Computed values

CoCrO3 (R3c) by DFT-r2SCAN => formation energy from the elements -1.85 eV per atom
Ta4B3C (Cmcm) by DFT-PBE => atomic volume 11.4 A^3/atom
Rb2CrCl4 (Cmce) by r²SCAN+rVV10 (remark: the magnetic order is undecided) => largest site-resolved magnetic moment 3.44 μ_B, saturation magnetic polarisation J_s 0.24 T, energy of the lowest non-ferromagnetic order relative to the ferromagnetic state 0.0 meV per magnetic atom; vs experiment: Rb2CrCl4 (K2NiF4 type, I4/mmm): ordered moment = 3.8 μB (for Cr, 4.3 K, neutron scattering); Rb2CrCl4 (phase not stated): saturation magnetisation = 0.227 T
RbTiCl3 (P63/mmc) by r²SCAN+rVV10 => largest site-resolved magnetic moment 1.34 μ_B, saturation magnetic polarisation J_s 0.00 T
MgPtTe (F-43m) by r²SCAN+rVV10 => calculated band-gap energy 0.00 eV
CsAu2As (Fd-3m) by DFT-r2SCAN => calculated density 5.90 g/cm³, cohesion energy 2.94 eV per atom
LuCuTe2 (P2/m) by r²SCAN+rVV10 => calculated lowest direct bandgap 0.79 eV
RbInSnCl6 (Pna2_1) by HSEsol => calculated lowest direct bandgap 4.07 eV, calculated band gap with SOC 4.07 eV, calculated density 2.93 g/cm³, energy relative to competing phases 23 meV atom⁻¹